Computed values

## NbCoAs (space group Pnma), (010) surface, 5.6 Å film
GGA-PBEsol results
WF: 4.5 eV

## AlZnZr₂ (space group I4/mmm), (100) facet, 8.6 Å film
DFT-LDA results
WF: 3.5 eV

## Mo₂Nb₃Ru (space group Cmmm), (010) facet, 6.7 Å film
r2SCAN meta-GGA results
WF: 4.6 eV

## CaLa2P (space group R-3m), (11-20) surface, 8.0 Å film
GGA-PBEsol results
WF: 2.8 eV

## Sr6SiSn2 (space group P-62m), (10-10) surface, 14.9 Å film
HSE06 hybrid DFT results
WF: 2.3 eV

## L10 CoNi (space group P4/mmm), (110) surface, 8.6 Å film
WC results
WF: 4.6 eV

## LaPdRuY (space group F4̄3m), (110) facet, 9.9 Å film
r2SCAN+SOC results
WF: 3.2 eV

## Al₂C₂MnMo₃ (space group P3m1), (112̄0) facet, 5.9 Å film
r2SCAN meta-GGA results
remark: doubtful
WF: 4.1 eV

## CNb₂Se₂, Si_C defect in a sheet, 1 in 9
SG4 results
WF: 4.9 eV

## PdSe, (112̄0) slab, about 11 Å thick, with Te for the outermost Se
GGA-PBEsol results
WF: 4.8 eV

## SnTe3 (space group P4/mmm), (110) surface, 12.6 Å film
GGA-PBEsol results
remark: doubtful
WF: 4.4 eV

## EuHgPb (space group P6₃mc), (101̄0) facet, 12.9 Å film
r2SCAN meta-GGA results
WF: 4.2 eV

## Nb₃Ru₅Ti₂ (space group C2/m), (100) facet, 6.5 Å film
r2SCAN meta-GGA results
WF: 3.8 eV

## PdRh₂ (space group P3̄m1), (0001) facet, 13.2 Å film
TASK results
WF: 4.8 eV

## Sb₂Ti₅Zn (space group I4/mcm), (101) facet, 6.9 Å film
r2SCAN+SOC results
WF: 3.7 eV

## LaNiAgSi2 (space group P4/nmm), (100) surface, 4.2 Å film
HSE06 hybrid DFT results
remark: doubtful
WF: 3.0 eV

## Co₃Ta (space group P6₃/mmc), (0001) facet, 4.1 Å film
HSE06 hybrid DFT results
WF: 4.6 eV

## TiSe2 (space group Fd-3m), (001) surface, 12.6 Å film
r2SCAN meta-GGA results
WF: 5.6 eV

## NbNi₂ (space group Cmcm), (100) facet, 7.8 Å film
GGA-PBEsol results
WF: 5.2 eV

## IrPd₅ (space group P6̄m2), (112̄0) facet, 6.8 Å film
vdW-DF3-opt2 results
WF: 5.1 eV

## Y₅Zn (space group P4/mmm), (110) facet, 10.0 Å film
GGA-PBEsol results
WF: 3.0 eV

## CaPt₄Sn₂Y (space group P6̄m2), (112̄0) facet, 6.8 Å film
HISS results
WF: 4.0 eV

## CoNi₃ (space group R3̄m), (112̄0) facet, 7.3 Å film
r2SCAN meta-GGA results
WF: 4.2 eV

## MgZr (space group P4/nmm), (001) surface, 9.5 Å film
HSE06 hybrid DFT results
WF: 3.1 eV